Relaxed structures from a DFT study of these cases:
- a Ge dangling bond (backed by two Si and one Ge) with added OH near the interface of SiO2 on relaxed Si0.25Ge0.75(001)
- a Ge dangling bond (backed by two Si and one Ge) near the interface of SiO2 on relaxed Si0.25Ge0.75(001)

They can include metastable forms and reference structures, such as a clean host or a free molecule. Learned potentials proposed many of the starting structures, and made any amorphous part.

A periodic cell (Ge70H4O73Si66, charge +1, net moment 1 μB), relaxed in r2SCAN:
213
Lattice="11.2212 0 0 0 11.2212 0 0.0683 0.5976 30.4881" pbc="T T T"
O 10.571 5.566 0.113
O 11.137 0.324 0.349
O 5.379 9.304 0.442
O 3.576 11.124 0.44
Ge 6.67 1.184 0.496
Ge 1.667 7.431 0.479
Si 4.791 4.816 0.705
Si 6.678 6.38 0.711
Si 0.973 1.488 0.818
Si 10.082 10.38 0.82
Si 9.633 4.494 0.895
Si 5.881 8.375 1.699
Si 2.763 0.376 1.817
Ge 5.666 2.941 1.928
Ge 2.903 5.819 1.859
Ge 8.339 0.196 2.021
Ge 0.097 8.652 1.956
Ge 11.049 3.039 2.11
Ge 8.303 5.755 2.318
Ge 4.167 1.611 3.327
Ge 1.452 4.417 3.323
Ge 4.293 7.271 3.27
Ge 7.041 9.828 3.309
Ge 1.577 10.032 3.312
Ge 9.854 7.28 3.412
Ge 9.7 1.603 3.511
Ge 7.005 4.201 3.586
Ge 0.027 0.146 4.738
Si 2.819 3.018 4.748
Si 2.911 8.628 4.736
Ge 5.582 11.312 4.68
Ge 0.023 5.794 4.767
Ge 5.559 5.756 4.781
Si 8.469 8.623 4.814
Si 8.431 2.948 4.983
Ge 1.42 1.613 6.123
Ge 1.464 7.234 6.114
Ge 7.051 7.181 6.131
Si 4.223 9.981 6.149
Ge 6.987 1.497 6.181
Si 4.165 4.377 6.165
Si 9.853 4.392 6.194
Si 9.845 9.992 6.162
Ge 2.831 0.173 7.522
Ge 5.577 2.972 7.54
Ge 0.019 8.608 7.547
Ge 5.626 8.603 7.536
Ge 0.016 3 7.571
Ge 2.81 5.787 7.556
Ge 8.448 5.777 7.561
Ge 8.452 11.356 7.574
Ge 4.182 1.593 8.99
Ge 9.82 1.591 8.991
Ge 7.037 4.349 8.966
Ge 1.427 4.383 9.004
Ge 4.211 7.209 8.973
Ge 9.817 7.21 8.986
Ge 1.442 9.994 8.98
Ge 7.043 9.965 8.995
Si 2.834 3.012 10.389
Si 8.439 2.986 10.375
Ge 5.6 5.758 10.369
Ge 11.201 5.771 10.396
Si 2.845 8.616 10.375
Si 8.428 8.596 10.385
Ge 5.608 11.391 10.38
Ge 11.234 11.389 10.4
Ge 1.432 7.209 11.743
Si 9.802 9.97 11.728
Ge 1.452 1.627 11.781
Ge 7.024 1.621 11.77
Si 4.205 4.374 11.766
Si 9.8 4.35 11.753
Ge 7.011 7.197 11.759
Si 4.223 9.983 11.753
Ge 8.408 5.738 13.128
Ge 11.194 8.6 13.118
Ge 2.897 11.415 13.149
Ge 8.424 11.363 13.113
Ge 5.605 3.042 13.203
Ge 11.22 3.028 13.182
Ge 2.827 5.772 13.153
Ge 5.57 8.591 13.183
Ge 9.789 1.581 14.529
Ge 9.813 7.118 14.528
Ge 1.42 10.021 14.471
Ge 1.448 4.396 14.64
Ge 4.123 7.213 14.635
Ge 7.069 9.94 14.566
Ge 4.278 1.59 14.657
Ge 6.983 4.481 14.671
Si 8.4 2.961 15.919
Si 8.493 8.545 15.919
Ge 11.206 11.373 15.908
Si 2.832 2.979 16.034
Si 2.661 8.618 15.964
Ge 5.765 11.365 16.042
Ge 0.057 5.864 16.076
Ge 5.563 5.943 16.138
Si 10.284 9.523 17.116
Ge 3.931 10.205 17.134
Si 1.239 1.647 17.258
Ge 9.899 4.223 17.345
Si 0.82 7.855 17.275
Si 7.235 1.554 17.368
Si 4.275 4.335 17.39
Si 7.102 7.354 17.416
O 0.065 2.801 17.942
O 8.446 0.93 18.317
O 7.871 6.175 18.253
Si 5.536 2.663 18.528
O 6.574 8.45 18.526
O 1.799 0.882 18.617
O 3.366 5.112 18.565
H 4.019 9.954 18.632
O 9.894 9.944 18.661
H 0.338 3.036 18.846
O 4.344 1.57 18.856
O 1.002 7.671 18.916
Si 8.916 5.423 19.225
Si 9.018 11.087 19.401
Si 2.922 1.543 19.608
O 0.938 5.175 19.673
O 2.293 3.022 19.799
Si 2.45 4.617 19.801
O 9.965 6.511 19.808
O 6.099 3.13 19.976
Si 0.344 6.661 19.995
Si 6.708 9.116 20
O 7.715 10.377 20.049
O 8.129 4.725 20.45
O 9.995 0.624 20.47
O 5.253 9.631 20.521
O 3.139 0.877 21.038
Si 6.686 4.216 21.004
O 5.616 5.426 21.065
O 7.229 7.989 21.054
O 3.03 5.049 21.225
O 3.964 7.47 21.283
O 0.694 7.124 21.489
Si 4.255 5.951 21.75
Si 4.441 8.943 21.757
Si 10.564 11.449 21.954
O 3.155 9.797 22.207
O 10.012 9.947 22.155
O 0.955 11.403 22.173
Si 2.568 11.309 22.328
O 6.875 3.478 22.408
Si 6.972 7.957 22.66
O 5.552 8.721 22.941
O 9.942 1.247 23.03
Si 0.531 6.902 23.084
O 6.944 6.435 23.181
O 11.04 5.491 23.403
O 4.264 5.819 23.356
O 8.158 8.661 23.453
Si 9.677 9.148 23.512
O 3.126 0.688 23.72
O 10.787 8.018 23.712
O 1.967 6.995 23.796
Si 6.601 3.031 23.936
O 5.208 2.238 24.072
O 9.83 3.472 24.335
O 7.737 1.964 24.353
Si 9.35 1.954 24.359
Si 3.229 6.3 24.515
Si 10.156 4.995 24.667
Si 7.21 5.907 24.699
Si 4.079 1.38 24.846
O 6.627 4.394 24.828
O 9.72 10.114 24.764
O 8.811 5.864 24.884
O 2.792 5.004 25.353
O 3.941 7.388 25.463
O 9.855 1.244 25.723
O 3.175 2.427 25.672
O 6.534 6.977 25.721
O 4.73 11.554 25.913
O 11.009 5.104 26.024
Si 10.262 10.928 26.01
O 0.651 10.79 26.128
Si 3.22 3.86 26.403
Si 5.204 7.588 26.459
O 5.246 9.156 26.878
O 4.665 4.176 27.05
Si 4.518 10.578 27.211
O 9.599 10.3 27.346
O 2.918 10.403 27.398
Si 1.445 11.017 27.529
O 2.199 3.835 27.628
Si 10.748 5.061 27.612
O 1.362 1.368 27.849
O 5.012 6.698 27.797
O 9.24 5.568 27.943
O 10.958 3.544 28.182
Si 5.244 5.142 28.207
O 6.809 4.747 28.322
O 0.59 6.09 28.286
Si 1.199 2.862 28.414
O 5.051 11.189 28.636
Si 10.3 9.748 28.697
O 0.641 10.217 28.686
O 10.333 8.149 28.867
Si 8.076 5.424 29.054
Si 0.176 7.082 29.505
O 4.523 4.937 29.642
H 7.426 2.336 29.743
O 7.535 6.826 29.719
O 9.489 10.392 29.931
O 1.589 2.853 29.974
O 8.669 4.475 30.248
Si 5.101 11.35 30.276
H 2.743 9.049 30.442

A periodic cell (Ge70H4O73Si66, charge +2), relaxed in r2SCAN:
213
Lattice="11.2212 0 0 0 11.2212 0 0.0683 0.5976 30.4881" pbc="T T T"
O 10.584 5.562 0.122
O 11.139 0.322 0.357
O 5.385 9.304 0.437
O 3.582 11.121 0.444
Ge 6.673 1.181 0.488
Ge 1.671 7.432 0.47
Si 4.793 4.815 0.7
Si 6.682 6.376 0.707
Si 0.976 1.486 0.815
Si 10.082 10.377 0.818
Si 9.638 4.491 0.891
Si 5.886 8.375 1.693
Si 2.769 0.375 1.816
Ge 5.67 2.939 1.923
Ge 2.904 5.821 1.854
Ge 8.34 0.197 2.019
Ge 0.102 8.649 1.954
Ge 11.053 3.039 2.109
Ge 8.309 5.755 2.315
Ge 4.172 1.612 3.324
Ge 1.457 4.418 3.316
Ge 4.294 7.272 3.264
Ge 7.046 9.828 3.305
Ge 1.58 10.031 3.309
Ge 9.857 7.281 3.406
Ge 9.703 1.603 3.506
Ge 7.008 4.202 3.579
Ge 0.032 0.148 4.736
Si 2.825 3.022 4.746
Si 2.917 8.628 4.737
Ge 5.585 11.311 4.679
Ge 0.027 5.793 4.764
Ge 5.563 5.761 4.777
Si 8.475 8.625 4.813
Si 8.434 2.95 4.982
Ge 1.425 1.616 6.118
Ge 1.468 7.234 6.108
Ge 7.056 7.184 6.127
Ge 6.991 1.497 6.176
Si 4.171 4.38 6.16
Si 9.857 4.393 6.19
Si 4.23 9.98 6.151
Si 9.851 9.995 6.158
Ge 2.836 0.178 7.522
Ge 5.582 2.975 7.537
Ge 0.024 8.61 7.546
Ge 5.635 8.602 7.542
Ge 0.024 3.002 7.572
Ge 2.816 5.789 7.556
Ge 8.453 5.781 7.561
Ge 8.457 11.358 7.572
Ge 4.188 1.6 8.987
Ge 9.822 1.595 8.987
Ge 1.431 4.39 9.003
Ge 7.044 4.351 8.961
Ge 4.214 7.208 8.974
Ge 9.825 7.211 8.983
Ge 1.448 9.996 8.975
Ge 7.056 9.968 8.998
Si 2.842 3.019 10.393
Si 8.445 2.993 10.376
Ge 5.604 5.753 10.374
Ge 11.206 5.777 10.399
Si 2.848 8.618 10.374
Si 8.443 8.599 10.394
Ge 5.615 11.397 10.375
Ge 11.236 11.389 10.398
Ge 1.437 7.217 11.746
Si 4.232 9.986 11.741
Si 9.822 9.972 11.741
Ge 1.446 1.636 11.771
Ge 7.028 1.626 11.766
Si 4.21 4.375 11.779
Si 9.806 4.357 11.753
Ge 7.024 7.191 11.754
Ge 8.415 5.741 13.133
Ge 11.213 8.598 13.149
Ge 2.9 11.417 13.13
Ge 8.433 11.375 13.109
Ge 5.617 3.037 13.22
Ge 11.225 3.035 13.181
Ge 2.827 5.781 13.161
Ge 5.576 8.596 13.173
Ge 9.791 1.592 14.526
Ge 9.813 7.12 14.541
Ge 7.084 9.934 14.546
Ge 1.433 10.063 14.49
Ge 1.446 4.407 14.64
Ge 4.146 7.218 14.627
Ge 4.241 1.591 14.651
Ge 6.99 4.485 14.679
Si 8.413 2.973 15.923
Si 8.494 8.552 15.929
Ge 11.189 11.387 15.919
Si 2.824 2.997 16.036
Si 2.663 8.614 15.986
Ge 5.797 11.386 16.029
Ge 0.054 5.864 16.087
Ge 5.566 5.94 16.142
Si 10.283 9.527 17.128
Ge 4.144 10.022 17.133
Si 1.221 1.674 17.256
Si 0.814 7.85 17.298
Si 7.254 1.572 17.382
Ge 9.894 4.235 17.365
Si 4.278 4.337 17.397
Si 7.092 7.363 17.42
O 0.059 2.805 17.966
O 8.458 0.927 18.314
O 7.867 6.211 18.278
O 1.85 0.85 18.548
Si 5.542 2.666 18.536
O 6.51 8.468 18.502
O 3.363 5.112 18.563
H 3.966 10.088 18.641
O 9.892 9.941 18.671
O 4.361 1.554 18.835
H 0.353 3.056 18.861
O 1.005 7.663 18.931
Si 8.906 5.438 19.244
Si 9.011 11.083 19.411
Si 2.934 1.524 19.582
O 0.938 5.162 19.671
O 2.29 3.001 19.753
Si 2.449 4.599 19.798
O 9.97 6.509 19.823
O 6.091 3.127 19.986
Si 0.35 6.648 20.013
Si 6.678 9.116 19.993
O 7.69 10.373 20.025
O 9.98 0.623 20.477
O 8.119 4.723 20.451
O 5.218 9.623 20.506
O 3.134 0.856 21.009
Si 6.677 4.217 21.017
O 7.205 7.982 21.031
O 5.609 5.427 21.064
O 3.034 5.013 21.222
O 3.937 7.455 21.269
O 0.709 7.107 21.5
Si 4.413 8.928 21.75
Si 4.242 5.941 21.751
Si 10.557 11.451 21.963
O 3.132 9.788 22.197
O 10.022 9.942 22.152
O 0.95 11.423 22.16
Si 2.561 11.308 22.318
O 6.872 3.477 22.415
Si 6.959 7.952 22.645
O 5.534 8.707 22.921
O 9.927 1.241 23.037
Si 0.527 6.891 23.097
O 6.945 6.433 23.172
O 11.044 5.475 23.405
O 4.252 5.821 23.354
O 8.142 8.677 23.421
Si 9.667 9.142 23.506
O 3.13 0.691 23.7
O 10.763 7.998 23.703
O 1.959 6.999 23.813
Si 6.594 3.033 23.946
O 5.2 2.244 24.073
O 9.826 3.463 24.345
Si 9.339 1.947 24.37
O 7.727 1.964 24.363
Si 3.225 6.3 24.523
Si 10.155 4.986 24.669
Si 7.211 5.91 24.695
Si 4.073 1.379 24.841
O 6.622 4.401 24.829
O 9.711 10.099 24.764
O 8.812 5.862 24.876
O 2.793 5.001 25.356
O 3.944 7.388 25.462
O 9.844 1.23 25.728
O 3.164 2.421 25.668
O 6.539 6.985 25.712
O 4.72 11.547 25.905
O 11.009 5.101 26.024
Si 10.253 10.914 26.011
O 0.643 10.779 26.129
Si 3.216 3.852 26.402
Si 5.207 7.588 26.457
O 5.245 9.155 26.88
O 4.663 4.164 27.052
Si 4.513 10.575 27.206
O 9.591 10.285 27.347
O 2.913 10.399 27.398
Si 1.439 11.01 27.528
O 2.196 3.829 27.627
Si 10.748 5.056 27.612
O 5.019 6.691 27.791
O 1.354 1.361 27.85
O 9.241 5.567 27.943
O 10.955 3.541 28.185
Si 5.244 5.135 28.202
O 6.808 4.738 28.325
O 0.59 6.086 28.287
Si 1.195 2.856 28.411
O 5.047 11.191 28.631
Si 10.295 9.741 28.697
O 0.636 10.209 28.687
O 10.327 8.143 28.877
Si 8.075 5.419 29.051
Si 0.176 7.077 29.502
O 4.523 4.938 29.64
H 7.435 2.34 29.743
O 7.536 6.822 29.718
O 9.488 10.389 29.934
O 1.589 2.849 29.972
O 8.671 4.475 30.249
Si 5.102 11.348 30.268
H 2.75 9.053 30.445

A periodic cell (Ge70H4O73Si66), relaxed in r2SCAN:
213
Lattice="11.2212 0 0 0 11.2212 0 0.0683 0.5976 30.4881" pbc="T T T"
O 10.58 5.558 0.103
O 11.139 0.319 0.351
O 3.574 11.126 0.44
Ge 6.676 1.175 0.502
Ge 1.674 7.424 0.481
O 5.372 9.3 0.461
Si 4.797 4.818 0.711
Si 6.682 6.381 0.721
Si 0.971 1.488 0.812
Si 10.084 10.375 0.823
Si 9.637 4.492 0.89
Si 5.885 8.37 1.716
Si 2.763 0.378 1.818
Ge 5.671 2.937 1.928
Ge 2.909 5.814 1.867
Ge 8.345 0.188 2.03
Ge 0.101 8.646 1.956
Ge 11.052 3.036 2.109
Ge 8.312 5.75 2.319
Ge 4.175 1.604 3.328
Ge 1.458 4.407 3.329
Ge 4.301 7.263 3.282
Ge 7.049 9.82 3.321
Ge 1.582 10.026 3.312
Ge 9.863 7.272 3.416
Ge 9.711 1.595 3.518
Ge 7.014 4.193 3.587
Ge 0.039 0.135 4.745
Si 2.916 8.622 4.742
Ge 5.588 11.306 4.687
Si 2.83 3.006 4.754
Ge 5.57 5.745 4.789
Ge 0.031 5.785 4.774
Si 8.479 8.612 4.822
Si 8.438 2.94 4.987
Ge 1.438 1.595 6.131
Ge 1.474 7.223 6.121
Ge 7.064 7.168 6.141
Ge 6.997 1.487 6.188
Si 4.176 4.363 6.172
Si 9.861 4.382 6.2
Si 4.231 9.973 6.154
Si 9.857 9.979 6.169
Ge 2.846 0.157 7.544
Ge 5.634 8.593 7.537
Ge 0.03 2.984 7.566
Ge 5.589 2.959 7.551
Ge 2.82 5.772 7.561
Ge 8.46 5.765 7.577
Ge 0.029 8.595 7.558
Ge 8.464 11.344 7.579
Ge 4.204 1.578 9.011
Ge 9.842 1.576 8.99
Ge 7.05 4.332 8.982
Ge 1.438 4.359 9.002
Ge 4.224 7.196 8.973
Ge 9.833 7.196 9.003
Ge 1.454 9.973 8.999
Ge 7.053 9.951 8.997
Si 2.842 2.995 10.398
Si 8.469 2.969 10.38
Ge 11.215 5.738 10.401
Ge 5.608 5.751 10.375
Si 2.858 8.584 10.389
Si 8.435 8.588 10.391
Ge 0.024 11.376 10.412
Ge 5.638 11.376 10.401
Si 9.806 9.963 11.737
Ge 1.462 1.611 11.797
Ge 7.084 1.598 11.786
Si 9.818 4.328 11.777
Si 4.208 4.368 11.767
Ge 1.452 7.154 11.754
Ge 7.029 7.18 11.765
Si 4.238 9.962 11.754
Ge 8.422 5.725 13.142
Ge 11.184 8.546 13.078
Ge 2.906 11.385 13.15
Ge 11.239 3.009 13.216
Ge 5.653 3.051 13.153
Ge 2.822 5.715 13.208
Ge 5.588 8.571 13.185
Ge 8.484 11.366 13.185
Ge 1.389 9.956 14.414
Ge 9.837 7.094 14.544
Ge 4.34 1.608 14.576
Ge 9.849 1.597 14.636
Ge 4.139 7.19 14.633
Ge 7.084 9.919 14.578
Ge 1.443 4.338 14.733
Ge 6.992 4.46 14.675
Si 8.514 8.53 15.929
Si 2.666 8.601 15.914
Ge 0.09 11.347 15.949
Si 2.882 2.868 16.043
Si 8.41 3.005 15.971
Ge 5.748 11.36 15.993
Ge 11.239 5.83 16.132
Ge 5.563 5.922 16.14
Ge 3.756 10.383 17.032
Si 2.026 0.877 17.133
Si 10.317 9.517 17.107
Si 7.203 1.541 17.332
Si 0.842 7.841 17.251
Si 4.263 4.298 17.377
Si 7.07 7.382 17.423
Ge 9.879 4.211 17.48
O 11.043 2.9 17.925
O 8.4 0.894 18.284
O 7.761 6.254 18.37
Si 5.561 2.686 18.536
O 3.296 5.066 18.513
O 6.508 8.536 18.466
H 3.975 10.016 18.496
O 9.901 9.946 18.648
O 1.873 0.808 18.799
H 0.123 2.969 18.837
O 1.044 7.706 18.903
O 4.37 1.654 19.015
Si 8.889 5.517 19.259
Si 9.013 11.088 19.372
Si 2.928 1.6 19.737
O 0.881 5.222 19.663
Si 2.377 4.628 19.77
O 9.951 6.64 19.776
O 2.232 3.044 19.875
O 6.289 3.207 19.888
Si 0.333 6.722 19.972
Si 6.666 9.155 19.957
O 7.722 10.371 20.052
O 9.974 0.627 20.46
O 5.221 9.691 20.495
O 8.166 4.879 20.571
Si 6.717 4.283 20.995
O 5.573 5.426 21.034
O 7.152 7.998 21.003
O 3.188 1.012 21.203
O 2.977 5.125 21.174
O 3.963 7.514 21.263
O 0.68 7.168 21.48
Si 4.22 5.982 21.706
Si 4.422 8.992 21.73
Si 10.557 11.466 21.936
O 3.131 9.832 22.194
O 10.043 9.953 22.154
O 0.947 11.448 22.183
O 6.827 3.498 22.39
Si 2.555 11.343 22.382
Si 6.936 7.983 22.612
O 5.535 8.772 22.918
O 9.908 1.244 23.022
Si 0.51 6.911 23.064
O 6.898 6.466 23.157
O 4.229 5.836 23.317
O 11.023 5.493 23.373
O 8.145 8.674 23.385
Si 9.663 9.149 23.491
O 10.757 8.007 23.718
O 3.089 0.636 23.822
O 1.935 7 23.804
Si 6.563 3.052 23.914
O 5.181 2.239 24.065
O 7.713 2.004 24.342
Si 9.325 1.96 24.346
O 9.845 3.466 24.347
Si 3.212 6.304 24.491
Si 10.139 5.003 24.639
Si 7.177 5.924 24.664
O 6.576 4.419 24.805
O 8.779 5.854 24.839
O 9.676 10.09 24.767
Si 4.077 1.38 24.875
O 2.798 5.004 25.34
O 3.93 7.386 25.447
O 9.809 1.231 25.711
O 3.178 2.429 25.703
O 6.526 6.992 25.707
O 4.768 11.582 25.945
O 10.985 5.148 26.001
Si 10.229 10.919 25.996
O 0.622 10.793 26.111
Si 3.217 3.873 26.405
Si 5.19 7.593 26.442
O 5.223 9.159 26.87
O 4.66 4.187 27.059
Si 4.514 10.587 27.216
O 9.584 10.296 27.346
O 2.907 10.44 27.372
Si 1.426 11.036 27.503
O 2.19 3.856 27.626
Si 10.737 5.088 27.589
O 1.328 1.387 27.82
O 5.008 6.709 27.787
O 9.232 5.593 27.936
O 10.944 3.568 28.156
Si 5.241 5.157 28.208
O 6.806 4.759 28.323
O 0.585 6.107 28.268
Si 1.18 2.878 28.396
Si 10.297 9.756 28.693
O 0.637 10.231 28.668
O 5.044 11.17 28.651
O 10.336 8.159 28.876
Si 8.074 5.436 29.053
Si 0.181 7.086 29.502
O 4.523 4.955 29.643
H 7.431 2.321 29.745
O 7.535 6.835 29.724
O 9.489 10.4 29.929
O 1.567 2.852 29.957
O 8.672 4.48 30.238
Si 5.101 11.343 30.289
H 2.746 9.044 30.439

A periodic cell (Ge70H4O73Si66, charge +1, net moment 1 μB), relaxed in HSE06:
213
Lattice="11.2212 0 0 0 11.2212 0 0.0683 0.5976 30.4881" pbc="T T T"
O 10.557 5.577 0.126
O 11.134 0.314 0.37
O 5.381 9.297 0.449
Ge 6.672 1.177 0.496
Ge 1.664 7.424 0.488
O 3.585 11.115 0.455
Si 4.794 4.822 0.724
Si 6.679 6.376 0.734
Si 0.971 1.48 0.812
Si 10.083 10.369 0.831
Si 9.629 4.498 0.906
Si 5.88 8.373 1.708
Si 2.763 0.376 1.819
Ge 5.668 2.935 1.93
Ge 2.902 5.82 1.872
Ge 8.337 0.191 2.024
Ge 0.099 8.646 1.969
Ge 11.056 3.039 2.109
Ge 8.305 5.755 2.338
Ge 4.165 1.612 3.331
Ge 1.455 4.414 3.331
Ge 4.292 7.274 3.277
Ge 7.043 9.824 3.316
Ge 1.579 10.034 3.318
Ge 9.856 7.282 3.426
Ge 9.701 1.602 3.51
Ge 7.003 4.192 3.592
Ge 0.028 0.147 4.738
Si 2.914 8.632 4.743
Ge 5.581 11.31 4.68
Si 2.821 3.018 4.756
Ge 0.025 5.79 4.773
Ge 5.56 5.756 4.782
Si 8.47 8.623 4.824
Si 8.434 2.945 4.988
Ge 1.42 1.612 6.126
Ge 1.467 7.234 6.116
Ge 7.052 7.178 6.135
Ge 6.987 1.493 6.182
Si 4.166 4.377 6.167
Si 9.854 4.39 6.196
Si 4.225 9.982 6.153
Si 9.848 9.994 6.164
Ge 2.833 0.173 7.524
Ge 5.579 2.972 7.539
Ge 0.02 8.609 7.548
Ge 5.627 8.602 7.537
Ge 0.018 3 7.573
Ge 2.812 5.787 7.558
Ge 8.45 5.775 7.563
Ge 8.454 11.355 7.575
Ge 4.184 1.595 8.992
Ge 9.822 1.591 8.992
Ge 7.04 4.348 8.967
Ge 1.43 4.383 9.005
Ge 4.212 7.21 8.975
Ge 9.819 7.21 8.987
Ge 1.445 9.994 8.982
Ge 7.046 9.963 8.996
Si 2.837 3.013 10.391
Si 8.442 2.987 10.376
Ge 5.603 5.759 10.368
Ge 11.204 5.772 10.396
Si 2.847 8.617 10.377
Si 8.43 8.594 10.387
Ge 5.611 11.391 10.379
Ge 11.236 11.39 10.4
Ge 1.434 7.211 11.743
Si 9.805 9.969 11.724
Ge 1.453 1.627 11.783
Ge 7.026 1.622 11.768
Si 4.208 4.375 11.763
Si 9.803 4.351 11.751
Ge 7.012 7.197 11.761
Si 4.226 9.983 11.75
Ge 8.412 5.737 13.125
Ge 11.195 8.602 13.116
Ge 2.902 11.415 13.146
Ge 8.427 11.363 13.108
Ge 5.607 3.044 13.198
Ge 11.221 3.032 13.181
Ge 2.832 5.773 13.151
Ge 5.57 8.592 13.184
Ge 9.791 1.581 14.525
Ge 9.815 7.121 14.525
Ge 1.426 10.019 14.469
Ge 1.452 4.4 14.638
Ge 4.124 7.214 14.638
Ge 7.073 9.941 14.563
Ge 4.281 1.592 14.651
Ge 6.988 4.478 14.668
Si 8.403 2.957 15.918
Si 8.497 8.547 15.916
Ge 11.214 11.376 15.899
Si 2.836 2.98 16.026
Si 2.657 8.617 15.965
Ge 5.768 11.37 16.033
Ge 0.058 5.869 16.069
Ge 5.572 5.939 16.131
Si 10.286 9.532 17.106
Ge 3.916 10.229 17.121
Si 1.246 1.654 17.253
Ge 9.91 4.218 17.338
Si 0.812 7.86 17.274
Si 7.23 1.557 17.368
Si 4.276 4.334 17.379
Si 7.112 7.347 17.41
O 0.075 2.815 17.93
O 7.896 6.173 18.232
O 8.426 0.937 18.331
Si 5.527 2.665 18.519
O 3.37 5.115 18.547
O 6.578 8.435 18.52
O 1.799 0.896 18.616
H 4.018 9.969 18.618
O 9.895 9.966 18.644
O 4.339 1.573 18.845
H 0.355 3.053 18.828
O 0.98 7.675 18.915
Si 8.92 5.412 19.217
Si 9.013 11.09 19.4
Si 2.921 1.556 19.603
O 0.949 5.183 19.661
O 2.298 3.036 19.783
Si 2.459 4.628 19.786
O 9.965 6.489 19.818
O 6.082 3.137 19.964
Si 0.341 6.657 19.996
Si 6.708 9.107 19.989
O 7.72 10.361 20.04
O 8.119 4.71 20.426
O 9.986 0.619 20.477
O 5.252 9.626 20.496
O 3.139 0.905 21.037
Si 6.681 4.209 20.995
O 5.62 5.421 21.081
O 7.219 7.989 21.051
O 3.04 5.062 21.205
O 3.979 7.477 21.293
O 0.687 7.112 21.491
Si 4.448 8.957 21.744
Si 4.258 5.956 21.752
Si 10.572 11.457 21.957
O 3.164 9.816 22.185
O 10.034 9.957 22.172
O 0.963 11.42 22.162
Si 2.573 11.324 22.321
O 6.881 3.462 22.391
Si 6.967 7.975 22.655
O 5.559 8.757 22.927
O 9.955 1.253 23.035
Si 0.522 6.897 23.087
O 6.925 6.46 23.187
O 11.028 5.491 23.408
O 4.242 5.819 23.354
O 8.161 8.673 23.433
Si 9.679 9.15 23.515
O 3.131 0.689 23.718
O 10.779 8.012 23.709
O 1.952 6.99 23.807
Si 6.605 3.025 23.92
O 5.232 2.205 24.057
O 7.757 1.986 24.351
Si 9.366 1.953 24.366
O 9.874 3.46 24.364
Si 3.219 6.3 24.519
Si 10.151 4.994 24.674
Si 7.191 5.905 24.691
Si 4.092 1.374 24.84
O 6.6 4.395 24.799
O 9.705 10.091 24.783
O 8.789 5.835 24.871
O 2.797 5.008 25.365
O 3.938 7.387 25.46
O 9.848 1.225 25.725
O 3.207 2.44 25.657
O 6.525 6.967 25.725
O 4.725 11.55 25.917
O 10.99 5.142 26.033
Si 10.252 10.912 26.019
O 0.639 10.767 26.13
Si 3.228 3.86 26.407
Si 5.198 7.586 26.458
O 5.238 9.153 26.874
O 4.66 4.182 27.075
Si 4.513 10.573 27.213
O 9.593 10.298 27.36
O 2.913 10.403 27.394
Si 1.438 11.008 27.523
O 2.195 3.816 27.618
Si 10.737 5.062 27.619
O 1.349 1.359 27.825
O 5.009 6.702 27.798
O 9.233 5.564 27.964
O 10.952 3.537 28.157
Si 5.239 5.153 28.224
O 6.801 4.753 28.344
O 0.583 6.074 28.307
Si 1.187 2.849 28.396
O 5.042 11.175 28.641
Si 10.303 9.744 28.703
O 0.641 10.216 28.686
O 10.343 8.146 28.862
Si 8.07 5.425 29.075
Si 0.17 7.076 29.513
H 7.427 2.332 29.742
O 4.521 4.963 29.658
O 7.531 6.822 29.743
O 9.498 10.378 29.943
O 1.567 2.832 29.956
O 8.665 4.476 30.265
Si 5.101 11.339 30.281
H 2.738 9.039 30.441
